HSE06 gives Cd(Ga) in rhombohedral ZnInGaO₄ (IGZO) [R3m, No. 160] a distance from the Cd atom to its nearest neighbour, O (charge +1) of 2.10 Å and a displacement of the Cd atom from the lattice site (charge +1) of 0.06 Å.
DD-RSH-CAM gives Cd on Zr's site in HfZrO4 [P21] (an ordered alloy) (remark: this charge state isn't settled) a distance from the Cd atom to its nearest neighbour, O (charge -2) of 2.15 Å and a displacement of the Cd atom from the lattice site (charge -2) of 0.07 Å.